Q: What does r2SCAN meta-GGA give for SrLa2Sn2 in P4/mbm?
A: The electronic density of states near the Fermi level (within about 0.2 eV) is 0.515 states/eV per atom.

Q: What does BEEF-vdW give for a (110) surface slab of Ba3Pd2Ge4 (around 8 Å in thickness, indices relative to the ordered structure's axes)?
A: The electronic density of states near the Fermi level (within about 0.2 eV) is 0.684 states/eV per atom.

Task: estimate the rMS-RPBEl result for the (010) surface of ordered NbAs0.5P0.5 in Imm2 (5.1 Å thick).
Answer: electronic density of states near the Fermi level (within about 0.2 eV) 0.905 states/eV per atom

Task: estimate the HISS result for the (10-11) surface of BaCa2Mg2Sn2 in R-3m (13.0 Å thick).
Answer: electronic density of states near the Fermi level (within about 0.2 eV) 0.388 states/eV per atom